Simulation summary

| Crystal | Theory | log₁₀ of the hole density in cm⁻³ | Acceptor ionization energy E_A [eV] | μ − μ_sat [eV] |
|---|---|---|---|---|
| cadmium-doped GaAs with a dopant concentration of 10^19.1 cm⁻³, grown at 475 °C and anion share 0.7 | r2SCAN | 19.10 | 0.0278 | 0.0341 |